Calculated properties

formula	space group	case	method	remark	result
Li2GeMoN4	I-4	-	RPA@r2SCAN	-	formation energy from the elements -0.4 eV atom⁻¹
InLa2BaN	P4/mmm	-	r2SCAN+SOC	-	density of states within about 0.2 eV of the Fermi energy 0.648 states/eV per atom
InBNP	Pmc21	-	TASK	-	density of states within about 0.2 eV of the Fermi energy 0.049 states/eV per atom
GeCl4 (germanium(IV) chloride)	C2/c	3 GPa	HSE06+D3(BJ)	-	computed min. direct gap 5.518 eV
GaVO4 (gallium orthovanadate)	Cmcm	-	DFT-LDA	-	computed energy band gap 3.2 eV
BiSbNb2O8	Cm	-	optB86b-vdW	doubtful: it includes the strain energy of another functional's geometry	formation energy from the elements -2.2 eV atom⁻¹
InSrClBr2	P21/m	biaxially strained by -1.2% in the (001) plane	WC	-	computed min. direct gap 2.859 eV
HfY2As3	P-3m1	at the lattice parameters of Y2HfP3	LDA (VWN)	-	density of states within about 0.2 eV of the Fermi energy 0.275 states/eV per atom
Sc2Pd3In2	R-3m	-	r2SCAN meta-GGA	-	bulk resistivity at room temperature 25 μΩ-cm
Ag2Y3Ce	P4/mmm	-	HSE06 hybrid DFT	-	computed energy band gap 0.0 eV
PtNiF6	R-3	biaxially strained by +0.75% in the (10-10) plane	r2SCAN meta-GGA	without LO-TO splitting	highest Γ-point phonon frequency 585 cm^-1
LaHf2Ga2	I4/mmm	-	PET-OMat-S (machine-learned potential)	-	polycrystalline shear modulus in the Voigt-Reuss-Hill approximation 27.23 GPa; Young's modulus E in the Hill approximation 72.92 GPa; elastic stiffness c11 96.01 GPa; elastic stiffness c12 54.54 GPa; elastic stiffness c13 66.70 GPa; elastic stiffness c33 123.0 GPa
ZnHg2Cd2S5	R3m	biaxially strained by +1.5% in the (0001) plane	DD-RSH-CAM	-	computed energy band gap 1.4 eV
Fe6BGe2	P-62m	-	r2SCAN+rVV10	-	magnetic moment per atom 1.5 μB/atom
Nb4Al	C2/m	-	PET-OMat-S (machine-learned potential)	-	incompressibility 153 GPa
chalcopyrite zinc silicon nitride	-	-	DFT (PBEsol)	-	incompressibility 211 GPa